Calculated properties

At the r2SCAN+rVV10 level, a (301)-oriented surface of rutile GeO<sub>2</sub> shows a valence band maximum below the vacuum level of 7.9 eV.

According to the study of doping limits (r2SCAN, against HSE06's band edges), InAlO3 [R-3] has a depth of the n-type pinning level below the bottom of the conduction band of -0.15 eV and a p-type pinning energy relative to the VBM of 1.40 eV.

At the r²SCAN level, the (001) surface of Ta5MnRu6 [Immm] shows a r2SCAN-calculated hydrogen adsorption energy ΔE_H of -0.87 eV, a CO adsorption energy (r2SCAN) of -2.42 eV and a difference in adsorption energy (H minus CO) at the r2SCAN level of 1.55 eV.

According to r²SCAN, TaNb4B6 [Cmmm] has a theoretical density of 8.65 g/cm3, an energy above the lowest-energy combination of other phases of 14 meV/atom, a cohesive energy per atom of 7.25 eV atom⁻¹ and a density of states at the Fermi level of 0.26 per eV per atom.

At the PBEsol level, Hf2VAl3 [R-3m] shows a largest atom-resolved magnetic moment of 0.92 Bohr magnetons, a μ_0M_s of 0.00 T, an absolute value of the spin polarization at E<sub>F</sub> of 0.00 % and an E(lowest non-FM order) − E(FM) of -22 meV per magnetic atom.

According to the study of a defect (r2SCAN, against HSE06's band edges), Ag on Zn's site in Zn3BeO4 [I-42m] has an E<sub>f</sub>(defect) at E<sub>F</sub> = (E<sub>V</sub> + E<sub>C</sub>)/2 for the most favorable chemical potentials of 1.58 eV.

According to DD-r2SCANH with spin-orbit coupling, monoclinic Ba<sub>2</sub>TiO<sub>4</sub> has a theoretical band-gap energy of 7.0 eV.

At the r²SCAN level, the (10-11) surface of Hf9W4B [P63/mmc] shows a γ<sub>surf</sub> of 2.5 J/m2.

At the r2SCAN+rVV10 level, a (101)-oriented surface of AgHg<sub>2</sub>InS<sub>4</sub> [No. 121] shows a γ<sub>surf</sub> of 0.4 J/m2.

At the r²SCAN level, ThCoBC [No. 129] shows a theoretical band-gap energy of 0.0 eV.

At the r2SCAN+D4 level, PtSeS [No. 156] shows a shear modulus G of 31 GPa and an elastic modulus of 76 GPa.

According to r²SCAN, SrRu<sub>2</sub>B<sub>2</sub> [No. 139] has a theoretical band-gap energy of 0.0 eV.

At the the study of adsorption in HSE06 (starting from r2SCAN's structures) level, the (111) surface of NiIrSi [F-43m] shows a DFT-HSE06 adsorption energy of atomic hydrogen of -0.558 eV.

According to r2SCAN+rVV10, Ta<sub>3</sub>Se<sub>4</sub> [No. 148] has a ΔE<sub>f</sub> of -0.7 eV atom⁻¹.

According to r²SCAN, ReRu<sub>3</sub> [No. 194] has a total magnetic moment per atom of 0.0 Bohr magnetons per atom.

At the r²SCAN level, a (210)-oriented surface of V<sub>3</sub>Si [No. 86] (remark: perhaps lowered by a distortion) shows a γ<sub>surf</sub> of 2.4 J/m2.

According to r²SCAN, a (01-15)-oriented surface of Ti<sub>3</sub>Ru<sub>4</sub>Si [No. 166] has a work function φ of 3.9 eV.

At the HSE06 level, Mg<sub>6</sub>ZnMnO<sub>8</sub> [No. 123] shows a ΔE<sub>f</sub> of -2.5 eV atom⁻¹.

At the r²SCAN level, a neutral In vacancy in Cu<sub>2</sub>MgIn<sub>2</sub>S<sub>5</sub> [No. 21] shows a vacancy-induced change in total magnetic moment of 2.84 Bohr magnetons.

At the r²SCAN level, a (112)-oriented surface of VNi<sub>6</sub>Ge [No. 123] (spin-paired calculation) shows a γ<sub>surf</sub> of 2.0 J/m2.

When AlN (2H, P63mc) is measured, the band gap is 6.2 eV (300 K). According to r²SCAN, wurtzite AlN [P63mc] (no spin) has a theoretical band-gap energy of 4.9 eV.

At the r²SCAN level, a (110)-oriented surface of Mn<sub>15</sub>Ni<sub>16</sub>Pd [No. 225] shows a γ<sub>surf</sub> of 2.1 J/m2.

At the G0W0 from r2SCAN, before the exciton level, pyrochlore La<sub>2</sub>Zr<sub>2</sub>O<sub>7</sub> shows a theoretical G₀W₀ quasiparticle gap (excitonic effects neglected) of 6.02 eV.

At the r²SCAN level, a (110)-oriented surface of sillenite Bi<sub>12</sub>AlO<sub>20</sub> shows a work function φ of 5.2 eV.